Task: estimate the PBEsol result for the band of the umbrella of SiH3 bonded to Si (mixed with the wag of SiH2 bonded to C and Si; one mode per cell) at the reacting site after the step Si2H6(g) → Si2H5* + H* (at the two atoms of one dimer (bare Si and bare C)) on clean Si(001)-2×1 (2.4 nm² cell) (remark: not checked against measurements; the product may have lower forms; rough, from few k-points).
Answer: I$_{IR}$ per cell (in-plane, x + y) 23 km/mol

Q: What does rev-vdW-DF2 give for the band of the bend of OH bonded to Hf and Si (one mode per cell) at the reacting site before the step O-H* + O-HfCl3* → (O)2HfCl2* + HCl (earlier: HfCl4 binds at O-H and loses Cl as HCl) on a-SiO$_2$ with 4.1 surface OH sites per nm² (A$_{cell}$ = 1.5 nm²) (remark: not checked against measurements; one small patch, and a learned potential made the glass)?
A: The infrared intensity per cell for polarization perpendicular to the surface is 74 km/mol.